Simulation summary

| Compound | System | Theory | Remark | Work function φ [eV] |
|---|---|---|---|---|
| FeSe | two-dimensional structure, +0.8% biaxial strain in its plane | GGA-PBE | doubtful | 4.39 |
| GeSSe | two-dimensional structure | GGA-PBEsol | doubtful | 5.86 |
| ordered W0.5Mo0.5Te2 | two-dimensional structure, +1.2% biaxial strain in its plane | GGA-PBEsol | - | 4.54 |
| HfTi2Se6 | sheet | TPSS | - | 5.24 |
| PtSe | two-dimensional structure | r²SCAN+rVV10 | - | 5.18 |
| MnOBr | sheet | r²SCAN | - | 6.20 |
| NiSe | two-dimensional structure | GGA-PBE | - | 4.57 |
| TaSe2 | two-dimensional structure | GGA-PBE | - | 5.39 |